r2SCAN+rVV10 run on a-SiO2 surface covered with fluorine at 4.1 atoms/nm², reaction Mo(CO)6 → Mo(CO)5* + CO, 1.45 nm² of surface per supercell (remark: this method missed its lab check on barriers; one patch of a glass that a learned potential made; the saddle may be that of another motion; the slab has a lower form) finished: transition-state energy relative to the adsorbed state = 1.61 eV, transition-state energy relative to the separated reactants = 0.95 eV
HSE06-D3(BJ)//r2SCAN+rVV10 run on Si(111) covered by 1 ML H (one per top Si atom), etch step (*Si)3SiH + HBr(g) → (*Si)3SiBr + H2(g) (HBr replacing H), periodic surface cell, 1.15 nm² in area (remark: r2SCAN+rVV10 missed its lab check on barriers) finished: intrinsic barrier from the adsorbed state = 1.24 eV, transition-state energy relative to the separated reactants = 1.04 eV, reverse barrier from the adsorbed products = 2.08 eV, overall activation energy with desorption included, taken as the largest climb from any state to a later one = 1.24 eV